Relaxed structures from a DFT study of the gas-phase silylation ReCl5 + Si2H6 → Re(SiH3)Cl4 + SiH3Cl

They can include metastable forms and fragments. Learned potentials proposed many of the starting structures.

A free molecule (4 Cl, 3 H, 1 Re and 1 Si atoms, triplet), relaxed in ωB97X-D3(BJ):
9
pbc="F F F"
Re 0.183 -0.237 1.059
Cl -1.196 -2.015 0.637
Cl 1.934 -1.555 1.346
Cl 1.501 1.633 0.976
Cl -1.196 0.647 2.528
Si -0.287 0.336 -1.31
H 0.828 -0.427 -1.929
H -1.605 -0.169 -1.747
H -0.161 1.787 -1.56

A free molecule (4 Cl, 3 H, 1 Re and 1 Si atoms, singlet), relaxed in ωB97X-D3(BJ):
9
pbc="F F F"
Re -0.541 0.724 -0.623
Cl -0.442 -0.938 -2.189
Cl -0.363 2.052 1.228
Cl 0.817 2.02 -1.787
Cl -2.738 0.689 -0.542
Si 0.615 -0.937 0.807
H 0.331 -0.725 2.241
H 0.311 -2.325 0.402
H 2.011 -0.56 0.463

The products' complex (5 Cl, 6 H, 1 Re and 2 Si atoms, triplet), relaxed in ωB97X-D3(BJ):
14
pbc="F F F"
Re -0.834 0.507 1.596
Cl 1.965 -0.462 -0.851
Cl -2.107 -0.392 -0.138
Cl 0.723 1.478 2.979
Cl -0.194 -1.555 2.239
Cl -2.606 1.663 2.44
Si 0.679 -1.921 -1.69
H 0.037 -2.623 -0.571
H -0.238 -1.183 -2.576
H 1.612 -2.782 -2.447
Si 0.39 1.406 -0.171
H -0.12 1.457 -1.551
H -0.855 2.121 0.688
H 1.548 2.285 0.054

The products' complex (5 Cl, 6 H, 1 Re and 2 Si atoms, triplet), relaxed in ωB97X-V:
14
pbc="F F F"
Re -0.88 0.587 1.64
Cl 1.948 -0.496 -0.902
Cl -2.149 -0.383 -0.075
Cl 0.562 1.609 3.116
Cl 0.031 -1.445 2.138
Cl -2.705 1.742 2.405
Si 0.668 -1.977 -1.753
H 0.062 -2.713 -0.634
H -0.278 -1.231 -2.603
H 1.619 -2.787 -2.542
Si 0.457 1.326 -0.141
H -0.089 1.471 -1.503
H -0.859 2.086 0.754
H 1.613 2.211 0.1
